DFT results

Pca2_1 ZrO$_2$ (100) slab in vacuum (6 cation layers), polar axis: c, adsorbed H$_2$O: 3 per face, cell area: 26 Å² by LDA on r2SCAN+rVV10 geometries (remark: the same calculation in r2SCAN+rVV10 missed its lab check; the bare film is only metastable) → ΔE$_{ads}$ per H$_2$O vs. the bare slab (exothermic if negative) -1.486 eV
a free-standing (001) film of 4 cation layers cut from tetragonal (P42/nmc) HfO2, indexed on a 3.6 × 3.6 × 5.2 Å cell, with 2 × (O replaced by 2 F) on each face per 25 Å² cell by PBEsol on r2SCAN+rVV10 geometries (remark: not checked against measurements; the film left that phase as it relaxed, and what it became depends on the search; the bare film is only metastable) → ΔE per O → 2 F exchange vs. the bare slab (HF in, H$_2$O out, negative if favorable) -2.196 eV